Simulation summary

crystal	space group	functional	remark	result
In3AlN3As	Cm	r²SCAN	-	cell volume per atom 16.7 Å3/atom
Ag2TiCl6	R-3	GGA-PBEsol	doubtful	CBM effective mass 1.67 m₀